Simulation summary

[SevenNet-0 (machine-learned potential)] Mo3NbTi2 (C2), Fe_Mo center (next to 6 Mo, 4 Nb and 4 Ti), 1 in every 12 substituted: substitution energy = 0.27 eV
[DFT (PBEsol)] ZnRhSr2 (R3m): bulk modulus = 26 GPa